When V_O defect in the interface region of GeO₂ on Ge(111) (a-GeO₂ side, 2.3 Å from interface 1, site with 2 Ge nearest neighbors) is calculated with HSE (remark: one site in one model; this method missed its lab check), the isotropic Ge-73 hyperfine coupling constant of the atom with the largest spin density, charge state +1 is -328.9 MHz. We ran HSE on N on Si's site with added H near the interface of pseudomorphic Si0.75Ge0.25 on Si(001) (in the Si₀.₇₅Ge₀.₂₅, 7.9 Å away from interface 1) (remark: one site in one model; this method missed its lab check) and found that its isotropic Ge-73 hyperfine coupling constant of the atom with the largest spin density, charge state +1 is -26.2 MHz.